{"formula": "C9H11MnN9O2", "sg": "C2/c", "xc": "r²SCAN+rVV10", "nearest neighbours (O–H) [Å]": 0.99, "nearest neighbours (C–H) [Å]": 1.08, "nearest neighbours (N–N) [Å]": 1.15, "nearest neighbours (C–N) [Å]": 1.29, "nearest neighbours (Mn–N) [Å]": 2.28}
{"formula": "Ag3F8Na2", "sg": "P-1, no. 2", "xc": "DFT (r2SCAN)", "nearest neighbours (Ag–F) [Å]": 2.03, "nearest neighbours (Na–F) [Å]": 2.26}
{"formula": "NiPt2Cu", "sg": "R-3m", "xc": "DFT (r2SCAN)", "nearest neighbours (Ni–Pt) [Å]": 2.61, "nearest neighbours (Pt–Cu) [Å]": 2.65}
{"formula": "MgAg4Au5", "sg": "P4/mmm", "xc": "DFT (r2SCAN)", "nearest neighbours (Mg–Au) [Å]": 2.84, "nearest neighbours (Ag–Au) [Å]": 2.85}
{"formula": "PtAuIn", "sg": "Pmc21", "xc": "DFT (r2SCAN)", "nearest neighbours (Pt–In) [Å]": 2.73, "nearest neighbours (Pt–Au) [Å]": 2.75}
{"formula": "F8K2PuSr", "sg": "I-4m2, no. 119", "xc": "r²SCAN+U", "nearest neighbours (Pu–F) [Å]": 2.28, "nearest neighbours (Sr–F) [Å]": 2.53, "nearest neighbours (K–F) [Å]": 2.63}
{"formula": "CmBN2", "sg": "R-3c", "xc": "DFT (r2SCAN)", "nearest neighbours (B–N) [Å]": 1.46, "nearest neighbours (Cm–N) [Å]": 2.48}
{"formula": "Cu3CrF8", "sg": "C2", "xc": "r²SCAN+U", "nearest neighbours (Cr–F) [Å]": 1.89, "nearest neighbours (Cu–F) [Å]": 1.93}